At the HSE06 on r2SCAN+rVV10 geometries level, ZrO2 in the tetragonal P42/nmc phase with 9.38% lanthanum and 9.38% vanadium substitution on the cation sublattice (σ = 0, single SQS configuration, Zr26La3V3O64) (remark: the same calculation in r2SCAN+rVV10 missed its lab check; the polar phase is strongly distorted; the tetragonal cell is distorted, and is tetragonal only on average) shows a relative energy with respect to the ferroelectric Pca2_1 phase of -40.4 meV per formula unit.

According to LDA, P42/nmc-phase Hf0.5Zr0.5O2 with 6.25% Si cation substitution and uncompensated vacancies on 1.56% of the O sites (σ = 0, single SQS configuration, Hf15Zr15Si2O63) (remark: the same calculation in r2SCAN+rVV10 missed its lab check; the tetragonal cell is distorted, and is tetragonal only on average) has a relative energy with respect to the ferroelectric Pca2_1 phase of -20.3 meV per formula unit.

At the r2SCAN+rVV10 level, antipolar o-Hf0.5Zr0.5O2 (Pbca) with 6.25% of cation sites occupied by Y and 6.25% by P (σ = 0, single SQS configuration, Hf14Zr14Y2P2O64) (remark: not checked against measurements) shows a relative energy with respect to the ferroelectric Pca2_1 phase of 13.8 meV per formula unit.

According to r2SCAN+rVV10, Hf0.25Zr0.75O2:Gd (12.5 cat%) in the monoclinic P21/c phase with compensating V_O on 3.12% of sites (σ = 0, single SQS configuration, Zr21Hf7Gd4O62) (remark: not checked against measurements; the polar phase is strongly distorted; a more distorted form of the stress-free polar phase is lower) has a relative energy with respect to the ferroelectric Pca2_1 phase of -32.1 meV per formula unit.

At the r2SCAN+rVV10 level, calcium and tantalum co-doped HfO2, monoclinic P21/c polymorph, 3.12% and 6.25% of cation sites respectively (σ = 0, single SQS configuration, Hf29Ta2CaO64) (remark: not checked against measurements) shows a relative energy with respect to the ferroelectric Pca2_1 phase of -41.3 meV per formula unit.

At the r2SCAN+rVV10 level, antipolar o-Hf0.5Zr0.5O2 (Pbca) with 12.5% of cation sites occupied by La and 6.25% by W (σ = 0, single SQS configuration, Hf13Zr13La4W2O64) (remark: not checked against measurements) shows a relative energy with respect to the ferroelectric Pca2_1 phase of 1.8 meV per formula unit.

At the HSE06 on r2SCAN+rVV10 geometries level, P21/c monoclinic HfO2 with 12.5% La and 6.25% Si cation-site substitution and 3.12% compensating O-site vacancies (σ = 0, single SQS configuration, Hf26La4Si2O62) (remark: not checked against measurements; a more distorted form of the stress-free monoclinic phase is lower) shows a relative energy with respect to the ferroelectric Pca2_1 phase of -3.3 meV per formula unit.

According to PBEsol, antipolar o-Hf0.5Zr0.5O2 (Pbca) with 3.12% of cation sites occupied by Mg and 3.12% by W (σ = 0, single SQS configuration, Hf15Zr15MgWO64) (remark: not checked against measurements) has a relative energy with respect to the ferroelectric Pca2_1 phase of -13.7 meV per formula unit.